- epsilon-titanium hydride in I4/mmm, at 2.5 GPa: PBEsol cell parameter a 3.164 Å, c lattice constant 4.104 Å, density ρ 4.032 g/cc, mean nearest-neighbour distance 1.886 Å, shortest bond length from H to its first coordination sphere 1.886 Å, distance from H to its farthest first-shell neighbor 2.237 Å [measured: TiH2 (tetragonal, I4/mmm) at ambient pressure: density 3.9 g/cm³; TiH2 (ε, face-centred tetragonal, I4/mmm) at ambient pressure: a = 4.44 Å (face-centred tetragonal cell, cathodically formed hydride layer)]
- L11 CuPt in R-3m, +3% biaxial strain in the (0001) plane: PBEsol cell parameter a 2.786 Å, c lattice constant 12.38 Å, density ρ 15.48 g/cc, mean nearest-neighbour distance 2.617 Å, shortest bond length from Cu to its first coordination sphere 2.617 Å, distance from Cu to its farthest first-shell neighbor 2.786 Å [measured: unstrained CuPt (hongshiite, R-3m): density 15.63 g/cm³; unstrained CuPt (L1_1 (rhombohedral, ordered), R-3m): a = 2.7, c = 12.9 Å]
- δ-Al3Ni2 in P-3m1, +1% uniaxial strain along [0001]: PBEsol cell parameter a 3.996 Å, c lattice constant 4.908 Å, density ρ 4.852 g/cc, mean nearest-neighbour distance 2.426 Å, shortest bond length from Ni to its first coordination sphere 2.416 Å, distance from Ni to its farthest first-shell neighbor 2.715 Å [measured: unstrained Al3Ni2 (P-3m1): density 4.9 g/cm³; unstrained Al3Ni2 (δ, hP5, P-3m1): a = 4.04 Å]
- D022 titanium trialuminide, +1.5% biaxial strain in the (001) plane: PBEsol cell parameter a 3.872 Å, c lattice constant 8.503 Å, density ρ 3.356 g/cc, mean nearest-neighbour distance 2.738 Å, shortest bond length from Al to its first coordination sphere 2.738 Å, distance from Al to its farthest first-shell neighbor 2.875 Å [measured: unstrained TiAl3 (tetragonal, I4/mmm): a = 3.849 Å; unstrained TiAl3 (I4/mmm): density 3.4 g/cm³]